A Ga atom (in C2H6Ga; bonded to 2 C, and to 2 O of the surface) of reacted GaMe3 (split into C2H6Ga (on O) and CH3O (with O from the slab, with no bond to the surface)) on clean Cu₂O(111) (coverage 0.81 per nm²) was studied in HSE06 ΔSCF on r²SCAN+rVV10 geometries (remark: not checked against measurements; another termination may be more stable; the surface is metastable, as it has a lower form; includes a rearrangement of the slab; other products may be lower), where its core-level Ga 2p3/2 binding-energy shift (relative to Ga bonded to 3 C in gaseous GaMe3) equals -1.14 eV.
Within r²SCAN ΔSCF on r²SCAN+rVV10 geometries, a surface Ga atom (bonded to 3 O, and to C of the adsorbate; 0.1 Å above the adsorbate-free surface's top heavy atom; one of 2 alike) beside reacted AlMe3 (split into C2H6Al (on Ga and O) and CH3 (on Ga)) on clean (010) surface of β-Ga₂O₃ (coverage 0.73 per nm²) (remark: its lab check passed, but had no case like this; the surface is metastable, as it has a lower form; other products may be lower) is found to have a core-level Ga 2p3/2 binding-energy shift (relative to the substrate's own line) of -0.25 eV, an initial-state part of the Ga 2p3/2 shift (relative to the substrate's own line) of -0.12 eV and a final-state (screening) part of the Ga 2p3/2 shift (relative to the substrate's own line) of -0.13 eV.
Within r²SCAN ΔSCF on r²SCAN+rVV10 geometries, a Ga atom (in CH5GaN; bonded to N and C, and to 2 O of the surface) of the adsorbed product of the step O-GaMe2* + NH3 → O-GaMe(NH2)* + CH4 (earlier: GaMe3 binds at O-H and loses Me as CH4) on α-cristobalite SiO₂ (101) with silanol number α_OH = 4.9 nm⁻² (single silanols) (coverage 0.61 per nm²) (remark: not checked against measurements; the product may have lower forms) is found to have a core-level Ga 2p3/2 binding-energy shift (relative to Ga bonded to 3 C in gaseous GaMe3) of 0.52 eV, an initial-state part of the Ga 2p3/2 shift (relative to Ga bonded to 3 C in gaseous GaMe3) of 0.91 eV and a final-state (screening) part of the Ga 2p3/2 shift (relative to Ga bonded to 3 C in gaseous GaMe3) of -0.39 eV.
Within r²SCAN ΔSCF on r²SCAN+rVV10 geometries, a surface Ga atom (bonded to 3 N, and to N of the adsorbate; 0.1 Å below the adsorbate-free surface's top heavy atom) beside intact adsorbed HNMe2 on clean GaN(101̄0) (coverage 1.01 per nm²) (remark: its lab check passed, but had no case like this) is found to have a core-level Ga 2p3/2 binding-energy shift (relative to the substrate's own line) of 0.23 eV, an initial-state part of the Ga 2p3/2 shift (relative to the substrate's own line) of 0.08 eV and a final-state (screening) part of the Ga 2p3/2 shift (relative to the substrate's own line) of 0.15 eV.
A Ga atom (in C2H6Ga; bonded to 2 C, and to As of the surface) of reacted GaMe3 (split into C2H6Ga (on As) and CH3 (on Ga)) on clean In₀.₅Ga₀.₅As(110) (coverage 0.69 per nm²) was studied in PBEsol ΔSCF on r²SCAN+rVV10 geometries (remark: its lab check passed, but had no case like this; the alloy is an ordered stand-in; other products may be lower), where its core-level Ga 2p3/2 binding-energy shift (relative to the substrate's own line) equals 0.44 eV.